{"compound": "Zr2Au2C", "space_group": "R-3m", "system": "fixed Ti2Au2C cell", "method": "DFT-r2SCAN", "bulk modulus [GPa]": 270}
{"compound": "NiV2Si2", "space_group": "P4/mbm", "method": "SevenNet-0 (machine-learned potential)", "bulk modulus [GPa]": 209}
{"compound": "ScAgCd2", "space_group": "Fm-3m", "method": "DFT (LDA)", "bulk modulus [GPa]": 112}
{"compound": "HfTi4N5", "space_group": "I4/mmm", "method": "DFT-PBEsol", "bulk modulus [GPa]": 289}
{"compound": "TiAu3", "space_group": "Pm-3m", "method": "BLYP", "remark": "doubtful", "bulk modulus [GPa]": 106}
{"compound": "CuInHf2O6", "space_group": "R3", "method": "MACE-MPA-0 (machine-learned potential)", "bulk modulus [GPa]": 140}
{"compound": "MgZn3S3Te", "space_group": "P3m1", "method": "PET-MAD-S 1.6+D3(BJ) (machine-learned potential)", "bulk modulus [GPa]": 64}
{"compound": "Mg2NiLi", "space_group": "Fm-3m", "method": "DFT-HSE06", "bulk modulus [GPa]": 55}